First-principles data

Task: estimate the SevenNet-l3i5 (machine-learned potential) result for B substituting for O (next to 1 Mg and 3 Nb) in Mg3Nb6O11 in P-3m1 (1 in 22).
Answer: substitution energy 6.00 eV

Q: What does HSE06+D3 give for a sheet of NbSeSI2 in P-1 (2 layers)?
A: The theoretical E_gap is 2.30 eV.

Task: estimate the WC result for Re-site Ta (TaRe) in ReCaBa2O6 in #87 (1 in 4) (remark: doubtful: it includes the strain energy of another functional's geometry).
Answer: substitution energy -4.66 eV

Q: What does SG4 give for In-site Sn (SnIn) in GaInSc3N5 in #160 (1 in 4)?
A: The theoretical largest spacing between adjacent energy levels near the Fermi level is 0.475 eV and the theoretical electronic gap between occupied and empty levels is 0.000 eV.